Compound	Symmetry	System	Functional	D(E) averaged from about 0.4 eV below to about 0.4 eV above EF [states/eV per atom]
Mo4SOSe3Te3	Pm	-	r2SCAN meta-GGA	0.273
W2GeSi3	Aem2	point defect Al_{Si} (next to 5 Si and 5 W), 5.56% Al doping	DFT (PBEsol)	0.172
Ti2TaVSi4	Pmm2	point defect Vac_{Ta}[0], supercell size: 32 atoms	RPBE	0.620
PbGe	F-43m	-	vdW-DF-cx	0.178